crystal, space group, system, theory, remark, result, experiment
TiTa2Nb2Ru5, #123, (001) in-plane biaxial strain of -1.5%, r²SCAN, -, εzz (z normal to the (001) plane) 1.452 %, -
BiNbSe4, Cmmm, -, PET-MAD-S 1.6 (machine-learned potential), -, lowest zone-centre optic mode frequency (negative when imaginary) -117.0 cm⁻¹, -
NbVZn6, P4/mmm, -1.5% biaxial strain in the (001) plane, SevenNet-0 (machine-learned potential), -, V/N 14.7 Å³/atom, -
MnFeNi6, P4/mmm, +1.5% biaxial strain in the (100) plane, GGA-PBE, doubtful, εzz (z normal to the (100) plane) -1.739 %, -
AlB2-type niobium diboride, -, -, r²SCAN, -, V/N 9.2 Å³/atom, -
MgAg2SiTe4, Fmm2, -, PBEsol+D3(BJ), doubtful: it includes the strain energy of another functional's geometry, ΔE relative to the I-4 configuration 6.947 meV/atom, -
Mg3CdO4, Pm-3m, -, DFT-LDA, -, VRH Poisson's ratio 0.261; longitudinal sound velocity vl (polycrystalline) 7.645 km s⁻¹; isotropic aggregate VS 4.350 km s⁻¹; Debye temperature ΘD from the average sound velocity 663.3 K, -
HfZr2NbO8, #10, -, MACE-MPA-0 (machine-learned potential), without LO-TO splitting, highest-frequency Γ mode without LO–TO splitting 638 cm⁻¹, -
Li2CrO2, #164, -, vdW-DF, -, DOS near EF (about ±0.2 eV) 0.897 states/eV per atom; spin polarization around the Fermi energy 100 %; highest spin moment of any atom 3.719 Bohr magnetons, -
Ge7C, #156, -, MS2, doubtful: it includes the strain energy of another functional's geometry, formation enthalpy 0.36 eV atom⁻¹, -
ordered In0.25Ga0.75As, #156, -, HSE03, -, calculated smallest valence-to-conduction band gap at the same k-point 0.558 eV, "In0.25Ga0.75As (alloy, F-43m): band gap 1.18 eV (film, strained on GaAs, optical measurement)"
barium zirconium sulfide (BaZrS3), #194, -, GGA-PBEsol, -, length of lattice vector a 6.763 angstrom; unit cell dimension c 6.144 angstrom; D_calc 4.431 g cm⁻³; average nearest-neighbor distance ⟨dNN⟩ 2.709 angstrom, -
ordered Hf0.5Ti0.5NiSn, #31, (100) in-plane biaxial strain of +3%, GGA-PBE, without LO-TO splitting, highest-frequency Γ mode without LO–TO splitting 234 cm⁻¹, -
Hf2VTiN4, #65, -, PET-OMat-S (machine-learned potential), -, V/N 10.7 Å³/atom, -
HfGeSi2O8, #71, -, HSE03, -, calculated smallest valence-to-conduction band gap at the same k-point 4.203 eV, -
Cd2Bi, #191, -, PET-OMat-S (machine-learned potential), -, single-crystal elastic constant C11 79.30 GPa; single-crystal elastic constant C12 71.34 GPa; single-crystal elastic constant C13 14.98 GPa; single-crystal elastic constant C33 119.4 GPa; single-crystal elastic constant C44 -1.71 GPa, -